First-principles data

formula; system; theory; remark; strain imposed on the film's plane through the basal lattice constant (positive if tensile) [%]; strain imposed on the film's plane through lattice constant c (positive if tensile) [%]
rutile-type TiO₂ with 2 substitutional Y on the Ti sublattice and 1 vacancy on the O sublattice per 8-formula-unit cell; lowest arrangement found, (110) film clamped to the lattice of SnO2, space group Imm2; DFT-LDA; "not checked against measurements; for one orientation of the dopants; the film keeps a shear from its dopants' order"; 0.61; 2.96